Crystal  Case  Functional  Remark  Result
atomic C on the Ni-terminated δ-Ni2Si(100) surface  axes b < a < c, 1.9 C atoms/nm², most stable site  BEEF-vdW on rescaled rev-vdW-DF2 geometries  the same calculation in rev-vdW-DF2 missed its lab check on pure metals; the clean slab may be magnetic  reaction energy ΔE for CH4(g) + * → C* + 2 H2(g) (negative if exothermic) 2.63 eV
zircon-type ZrSiO4  N_O–F_O pair, charge 0, atom: N with 1 Si at 1.62 Å and 2 Zr at 2.08 to 2.14 Å, part of the defect  r2SCAN  -  N Bader charge q (ground state) -1.91 e
SiHCl3* dissociation into SiHCl2* and Cl* on Si-terminated NbSi2(10-12) with 5.2 preadsorbed I atoms per nm²  1.53 nm² cell  RPBE//rev-vdW-DF2  the surface itself rearranges; the reactant is unbound in this method, so this means little  activation energy from the adsorbed reactant 2.19 eV
o-phase Hf0.5Zr0.5O2(100) on an amorphous SiO2 layer  Zr atom (bonded to 6 O at 2.07 to 2.33 Å; 2.1 Å from the defect's centre; 4.0 Å into the orthorhombic Hf0.5Zr0.5O2 from the interface) at an O vacancy (charge 0; 4.5 Å into the orthorhombic Hf0.5Zr0.5O2 from the interface) in a stack  PBEsol ΔSCF on HSE06 geometries  atoms' shifts narrowly missed their lab check; one small model of the interface; the alloy is an ordered stand-in  Zr 3d binding energy shift with respect to the same atom without the defect -0.87 eV; Zr 3d ΔBE, initial-state part (with defect minus without, same atom) -0.24 eV; final-state (screening) contribution to the Zr 3d binding energy shift relative to the same atom in the defect-free structure -0.63 eV
GaN(10-10) surface with each top-layer Ga capped by one NH2 and each top-layer N by one H  band of the symmetric N-H stretch of weakly hydrogen-bonded NH2 bonded to Ga (one mode per cell) at the reacting site after the step N-H* + HfCl4 → N-HfCl3* + HCl, 1.0 nm² cell  r2SCAN+rVV10  the product may have lower forms  harmonic vibrational wavenumber ν̃ 3448 1/cm; harmonic wavenumber with deuterium substituted for hydrogen 2494 1/cm
α-cristobalite SiO2(101) with 4.9 NH2 per nm²  etch step (*O)SiF3 + H2O(g) → *OH + SiF3(OH)(g) (H2O breaking the last Si-O back bond; once the site has reacted with 2 HF), 1.63 nm² cell  transition-state theory on RPBE//r2SCAN+rVV10  r2SCAN+rVV10 missed its lab check on barriers; the surface is metastable, as it has a lower form  log10 of the reaction rate per free site in s⁻¹ from the gas phase at 1 Torr and 25 °C -18.4; log10 of the reaction rate per free site in s⁻¹ from the gas phase at 1 Torr and 250 °C -10.0; log10 of the reaction rate per free site in s⁻¹ from the gas phase at 1 Torr and 600 °C -5.5
scission of the Si-N bond of Si(NHSiH3)(NH2)2-NH2 (a Si3N4 model cluster) by H2PO4⁻ in aqueous solution  3 further explicit waters, etchant at 1 mol/L, associative path  ωB97M-V/C-PCM//B3LYP-D4  this method missed its lab check; ωB97M-V's Si-N barriers are far below those from measured etch rates  effective activation Gibbs energy at 25 °C (maximum rise above the lowest preceding minimum, reactants included) 40.4 kJ/mol; log10 of the reaction rate per bond in 1/s from the Eyring equation at 25 °C with 1 M etchant 5.7
amorphous In-Ga-O with In:Ga = 3:1  In atom (with a share of the trapped electrons; neighbours O at 2.09, 2.15 and 2.32 Å; nearest metal In at 2.85 Å; 3.81 Å from the defect) at interstitial H (charge -1; as a hydroxyl; nearest metals In at 2.5 Å, In at 2.5 Å, In at 2.6 Å, In at 2.8 Å and In at 3.2 Å)  r2SCAN  a learned potential made the glass; metals trap two of the electrons, and in HSE06 such forms are almost never as stable as charge +1; includes a lasting rearrangement of the glass  change in atomic-sphere s occupancy Δns (same atom, with the defect minus without) 0.19